Simulation summary

Mg2Ag3Cd3 (P-6m2), In substituting for Cd, 1 in 9 / DFT (PBEsol) / density of states within about 0.4 eV of the Fermi level 0.276 states/eV per atom
Ca3Pt2In3 (P31m) / DFT-LDA / density of states within about 0.4 eV of the Fermi level 0.560 states/eV per atom
La6Ge2AsTe3 (P-1) / MS-B86bl / density of states within about 0.4 eV of the Fermi level 0.274 states/eV per atom
tetragonal Sr₂ZnGa₄Al₃ (P-4m2, #115), neutral Al-on-Ga antisite defect (site 1 of 3), 30-site supercell / r²SCAN+rVV10 / density of states within about 0.4 eV of the Fermi level 0.224 states/eV per atom